Calculated properties

Calculations on CCuZr₃ (space group Cmcm, No. 63) with r²SCAN yield a shear modulus of 68 GPa and a Young's modulus of 176 GPa.